Computed values

Compound	Symmetry	Method	Remark	Lowest ω_opt(Γ) (< 0 if imaginary) [cm⁻¹]
InSe3Y4	I4/mmm, No. 139	PET-OMat-S (machine-learned potential)	-	67.47
CCrMoN	P3m1, No. 156	DFT-PBEsol	-	150.7
AlNaSe2	I-42d, No. 122	PET-OMat-S (machine-learned potential)	-	57.39
SrRuAlO6	P312	DFT-r2SCAN	-	116.0
GaSnTi4	P-6m2, No. 187	PET-OMAD-S (machine-learned potential)	-	81.69
AlFeO4	I41md, No. 109	PET-OMat-S (machine-learned potential)	not the ground state	81.25
Cd3Mg2S3Se2	R3m, No. 160	PET-MAD-S 1.6+D3(BJ) (machine-learned potential)	-	26.92
SrMg2Zn2In2	R-3m	DFT-PBEsol	-	41.62